According to r2SCAN, OsSi4P4 [P1] (ε_[010] = +1.5%, uniaxial) has a static εr of 16.2.
At the r2SCAN level, In7As2P5 [R3m] shows a mass density of 4.958 g/cm3, an average nearest-neighbor distance of 2.569 angstrom, an a-axis lattice constant of 4.217 angstrom, a unit cell dimension c of 72.32 angstrom and an avg. NN distance at the P site (4 neighbors) of 2.569 angstrom.